Computed values

Within r²SCAN, BeHg3S4 (beryllium mercury sulfide) (P-43m) is found to have a hole mass (harmonic mean over directions) of 0.883 m_e, a highest zone-centre vibration of the computed cell of 461.0 cm⁻¹ and an energy of mixing from BeS and HgS in the F-43m structure of 43.47 meV/atom.
Hf3PtAl3Si2 (hafnium platinum aluminum silicide) (P-62m) was studied in SCAN+rVV10, where its density of states within about 0.2 eV of the Fermi level equals 0.701 states/eV per atom.